DFT results

reaction Pt(CH2CHCH2)2(g) + 2 CH3CH2I(g) + H2(g) → Pt(s) + 5 C2H4(g) + 2 HI(g)
functional: RPBE//rev-vdW-DF2
remark: this method missed its lab check, putting depositions too far uphill
electronic reaction energy: 1.42 eV
reaction free energy with each gas at 1 bar (200 °C): -1.09 eV
reaction free energy with each gas at 1 bar (300 °C): -1.56 eV
reaction free energy with each gas at 1 bar (400 °C): -2.02 eV

reaction Ti(CH3)2Cp2(g) + 2 SiH3N(CH3)2(g) → TiSi2(s) + 2 CpH(g) + 2 CH3NCH2(g) + 1/2 C2H4(g) + 3 H2(g) + CH4(g)
functional: r2SCAN+rVV10//rev-vdW-DF2
remark: this method missed its lab check, putting depositions too far uphill
electronic reaction energy: 3.33 eV
reaction free energy with each gas at 1 bar (200 °C): -0.54 eV
reaction free energy with each gas at 1 bar (300 °C): -1.26 eV
reaction free energy with each gas at 1 bar (400 °C): -1.98 eV

the reaction MoF5(g) + 39/4 SiH2Cl2(g) → MoSi2(s) + 5/4 SiF4(g) + 13/2 SiHCl3(g) + 13/2 H2(g)
functional: optB88-vdW//rev-vdW-DF2
remark: this method missed its lab check, putting depositions too far uphill
electronic reaction energy: -7.22 eV
reaction free energy with each gas at 1 bar (200 °C): -8.39 eV
reaction free energy with each gas at 1 bar (300 °C): -8.59 eV
reaction free energy with each gas at 1 bar (400 °C): -8.80 eV

reaction Ir(cod)Cp(g) + 69/4 O2(g) → Ir(s) + 13 CO2(g) + 17/2 H2O(g), cod: 1,5-cyclooctadiene
functional: r2SCAN+rVV10//rev-vdW-DF2
remark: this method missed its lab check, putting depositions too far uphill
electronic reaction energy: -71.53 eV
reaction free energy with each gas at 1 bar (200 °C): -73.23 eV
reaction free energy with each gas at 1 bar (300 °C): -73.67 eV
reaction free energy with each gas at 1 bar (400 °C): -74.13 eV

reaction Ta(N(CH3)2)5(g) + (CH3)3CNH2(g) → TaN(s) + CH3C(CH2)CH3(g) + 5/2 C2H2(g) + 5 HCN(g) + 23/2 H2(g)
functional: RPBE//rev-vdW-DF2
remark: this method missed its lab check, putting depositions too far uphill
electronic reaction energy: 15.10 eV
reaction free energy with each gas at 1 bar (200 °C): 0.00 eV
reaction free energy with each gas at 1 bar (300 °C): -2.51 eV
reaction free energy with each gas at 1 bar (400 °C): -5.04 eV

reaction WH2Cp2(g) + 10 O2(g) → W(s) + 10 CO2(g) + 6 H2(g)
functional: RPBE//rev-vdW-DF2
remark: this method missed its lab check, putting depositions too far uphill
electronic reaction energy: -40.53 eV
reaction free energy with each gas at 1 bar (200 °C): -43.79 eV
reaction free energy with each gas at 1 bar (300 °C): -44.34 eV
reaction free energy with each gas at 1 bar (400 °C): -44.91 eV

reaction 3 MoO2Br2(g) + 8 CH3OH(g) → Mo(s) + 2 MoOBr3(g) + 8 HCHO(g) + 4 H2(g) + 4 H2O(g)
functional: RPBE//rev-vdW-DF2
remark: this method missed its lab check, putting depositions too far uphill
electronic reaction energy: 9.45 eV
reaction free energy with each gas at 1 bar (200 °C): 3.43 eV
reaction free energy with each gas at 1 bar (300 °C): 2.47 eV
reaction free energy with each gas at 1 bar (400 °C): 1.51 eV

reaction Ni(CH2CHCH2)Cp(g) + 3/2 (CH3)3CNH2(g) → Ni(s) + 25/6 CH3CHCH2(g) + 3/2 HCN(g)
functional: RPBE//rev-vdW-DF2
remark: this method missed its lab check, putting depositions too far uphill
electronic reaction energy: 1.84 eV
reaction free energy with each gas at 1 bar (200 °C): -1.25 eV
reaction free energy with each gas at 1 bar (300 °C): -1.83 eV
reaction free energy with each gas at 1 bar (400 °C): -2.40 eV

reaction Co(acac)2(g) + 16/3 O3(g) → Co(s) + 10 CO2(g) + 7 H2(g), acac: acetylacetonate
functional: RPBE//rev-vdW-DF2
remark: this method missed its lab check, putting depositions too far uphill
electronic reaction energy: -38.53 eV
reaction free energy with each gas at 1 bar (200 °C): -46.10 eV
reaction free energy with each gas at 1 bar (300 °C): -47.44 eV
reaction free energy with each gas at 1 bar (400 °C): -48.79 eV

the reaction 1.362 W(s) + CH3OH(g) → 0.02128 W17O47(s) + WC(s) + 2 H2(g)
functional: optB88-vdW//rev-vdW-DF2
remark: not checked against measurements
electronic reaction energy: -1.41 eV
reaction free energy with each gas at 1 bar (200 °C): -2.11 eV
reaction free energy with each gas at 1 bar (300 °C): -2.16 eV
reaction free energy with each gas at 1 bar (400 °C): -2.23 eV

reaction 134/5 CuAl(s) + [Cu(iPr-amd)]2(g) → 16/5 Cu9Al4(s) + 5/2 Al4C3(s) + 4 AlN(s) + 17/2 CH4(g), iPr-amd: N,N'-diisopropylacetamidinate
functional: RPBE//rev-vdW-DF2
remark: this method missed its lab check, putting depositions too far uphill
electronic reaction energy: -13.80 eV
reaction free energy with each gas at 1 bar (200 °C): -19.03 eV
reaction free energy with each gas at 1 bar (300 °C): -19.90 eV
reaction free energy with each gas at 1 bar (400 °C): -20.79 eV

reaction Zr(N(CH3)2)3Cp(g) + 39/8 [Al(CH3)2Cl]2(g) → ZrAl3(s) + 7/2 Al(CH3)2Cp(g) + 13/4 AlCl3(g) + 3 CH3NCH2(g) + 14 H2(g)
functional: rev-vdW-DF2
remark: this method missed its lab check, putting depositions too far uphill
electronic reaction energy: 17.93 eV
reaction free energy with each gas at 1 bar (200 °C): 4.97 eV
reaction free energy with each gas at 1 bar (300 °C): 2.84 eV
reaction free energy with each gas at 1 bar (400 °C): 0.70 eV

the reaction Al(CH3)3(g) + RuO4(g) → RuAl(s) + 3 CO(g) + 9/2 H2(g) + 1/2 O2(g)
functional: RPBE//rev-vdW-DF2
remark: this method missed its lab check, putting depositions too far uphill
electronic reaction energy: 1.16 eV
reaction free energy with each gas at 1 bar (200 °C): -3.22 eV
reaction free energy with each gas at 1 bar (300 °C): -3.95 eV
reaction free energy with each gas at 1 bar (400 °C): -4.69 eV

net deposition reaction HfCl4 (g) + 3 SiH4 (g) -> HfSi (s) + 2 SiCl2 (g) + 6 H2 (g)
functional: optB88-vdW//rev-vdW-DF2
remark: this method missed its lab check, putting depositions too far uphill
electronic reaction energy: 3.69 eV
reaction free energy with each gas at 1 bar (200 °C): 1.18 eV
reaction free energy with each gas at 1 bar (300 °C): 0.71 eV
reaction free energy with each gas at 1 bar (400 °C): 0.23 eV

reaction Ni(dmap)2(g) + 2 SiH4(g) → NiSi2(s) + Hdmap(g) + CH3N(CH3)CH2C(CH3)O(g) + 4 H2(g), Hdmap: 1-dimethylamino-2-propanol, dmap: 1-dimethylamino-2-propoxide
functional: r2SCAN+rVV10//rev-vdW-DF2
remark: this method missed its lab check, putting depositions too far uphill
electronic reaction energy: -1.07 eV
reaction free energy with each gas at 1 bar (200 °C): -3.37 eV
reaction free energy with each gas at 1 bar (300 °C): -3.80 eV
reaction free energy with each gas at 1 bar (400 °C): -4.25 eV

the reaction Ni(CH2CHCH2)2(g) + 11 AlH(CH3)2(g) → NiAl3(s) + 2 Al(CH2CHCH2)(CH3)2(g) + 6 Al(CH3)3(g) + 11/2 H2(g)
functional: RPBE//rev-vdW-DF2
remark: this method missed its lab check, putting depositions too far uphill
electronic reaction energy: -6.62 eV
reaction free energy with each gas at 1 bar (200 °C): -6.08 eV
reaction free energy with each gas at 1 bar (300 °C): -6.04 eV
reaction free energy with each gas at 1 bar (400 °C): -5.99 eV